First-principles data

Within ωB97X-D3(BJ), gaseous SeMe(tBu)⁻ (doublet, in loosely held pieces, anion of: (tert-butyl)(methyl)selenium) (remark: the ion is at best metastable) is found to have a charge on the Se atom from Hirshfeld population analysis (HPA) of -0.64 e and an unpaired spin population on selenium from Hirshfeld analysis of 0.01. Within DD-PBE0 on HSE06 geometries, a Na_Al center in α-aluminium oxide (-1 charge state, S = 1/2, symmetry close to C1) is found to have a sum of Al atomic spin populations of -0.02 electrons, a sum of Na atomic spin populations of 0.01 electrons and a sum of O atomic spin populations of 1.00 electrons.